| formula | space group | system | functional | result |
|---|---|---|---|---|
| PdNiAu6 | I4/mmm | +2% biaxial strain in the (001) plane | AM05 | DOS near EF (about ±0.2 eV) 0.456 states/eV per atom |
| L10 VRh | - | at 9 GPa | rMS-RPBEl | DOS near EF (about ±0.2 eV) 1.012 states/eV per atom; avg. Fermi velocity vF 4.617 10⁵ m/s |
| MoWSb₃ | Cm | - | SCAN | DOS near EF (about ±0.2 eV) 0.392 states/eV per atom |
| BaAg2SbSi | I4mm | on the lattice of BaAg2GeSi | HSE06 hybrid DFT | DOS near EF (about ±0.2 eV) 0.229 states/eV per atom |
| Ni₃AgIn₄ | Im3̄m | +2.25% shear strain between [001] and [110] | r2SCAN+rVV10 | DOS near EF (about ±0.2 eV) 0.358 states/eV per atom; E_strain 1.256 meV/atom; τ 1.212 GPa |
| Mo₂Co | I4/mcm | -0.75% uniaxial strain along [110] | BLYP | DOS near EF (about ±0.2 eV) 1.116 states/eV per atom |
| TaZrCoSi₂ | C2/m | - | MS-PBEl | DOS near EF (about ±0.2 eV) 0.443 states/eV per atom |
| TiCo₈ | I4/mmm | - | DFT (PBEsol) | DOS near EF (about ±0.2 eV) 1.134 states/eV per atom; spin polarisation of the electronic states near the Fermi level -61.14 %; highest spin moment of any atom 1.376 Bohr magnetons |